{"compound": "bare Mo(110) surface against an AlN(0001) surface with mixed NH2/NH3 termination, three NH2 for every NH3 on the top Al atoms", "system": "initial uptake of MoCl5 after the inhibitor pyridine (100 Pa; a full layer wherever it stays), precursor at 10 Pa", "method": "transition-state theory on rev-vdW-DF2//r2SCAN+rVV10 (no better than guessing on published processes)", "remark": "this method missed its lab check on sticking probabilities; first steps on ideal surfaces, not a film's selectivity; this approach missed its lab check on selectivity; uptake on AlN may be too low; uptake on Mo(110) may be too high", "log10 of the ratio of the uptake rate on Mo(110) to that on AlN at 250 °C": 4.6}